We ran r²SCAN+U on the (101) surface plane of Sr15HgCo8Nb8O48 (I-4, tetragonal) (NSP calculation) and found that its specific surface energy is 1.75 J/m2. We ran r²SCAN+rVV10 on the (0001) surface plane of Gd2AsI2 (P-3m1, trigonal) and found that its specific surface energy is 0.12 J/m2. We ran r²SCAN+rVV10 on the (001) surface plane of Hg2CdZnS4 (I-42m, tetragonal) and found that its specific surface energy is 0.37 J/m2. We ran r2SCAN on the (100) surface plane of La16CuO16Se3S8 (Cm, monoclinic) and found that its specific surface energy is 0.60 J/m2. We ran r2SCAN on the (121) surface plane of Ti3IrN (Imma, orthorhombic) and found that its specific surface energy is 2.35 J/m2. We ran r2SCAN on the (201) surface plane of Y4C5 (Pbam, orthorhombic) and found that its specific surface energy is 1.04 J/m2. When the (120) surface plane of LuFe4Ge2 (Pnnm, orthorhombic) is calculated with r2SCAN, the specific surface energy is 1.74 J/m2. We ran r2SCAN on the (201) surface of Sm2HgO4 (C2/m) and found that its specific surface energy is 0.72 J/m2.